Computed values

Ga<sub>2</sub>Fe (space group #47)
functional: HSE
E<sub>f</sub>: -0.07 eV per atom

KLuIn2Br6 (space group R3)
functional: r²SCAN
E<sub>f</sub>: -1.64 eV per atom

InIrNbLi (space group #216)
functional: r²SCAN
E<sub>f</sub>: -0.54 eV per atom

CuIrY<sub>2</sub>C (space group #123)
functional: HSE
E<sub>f</sub>: -0.59 eV per atom

GaPtCa (space group #194)
functional: MS2
E<sub>f</sub>: -0.78 eV per atom

Cu<sub>2</sub>PbSiSe<sub>2</sub>Te<sub>2</sub> (space group #5)
functional: r²SCAN
E<sub>f</sub>: -0.24 eV per atom

Ga2In2TeS3Se2 (space group P1)
functional: HSE
E<sub>f</sub>: -0.63 eV per atom

Li<sub>3</sub>ClIBr (space group #9)
functional: DFT-LDA
E<sub>f</sub>: -1.75 eV per atom

Zn<sub>5</sub>CaP<sub>4</sub> (space group #164)
functional: DFT-LDA
E<sub>f</sub>: -0.40 eV per atom

AuH<sub>4</sub>WNS<sub>4</sub> (space group #82)
functional: HSE06+D3(BJ)
E<sub>f</sub>: -0.41 eV per atom

PtCa<sub>4</sub> (space group #221)
functional: HSE
E<sub>f</sub>: -0.45 eV per atom

PtAu (space group P63/mmc)
functional: r²SCAN
E<sub>f</sub>: 0.04 eV per atom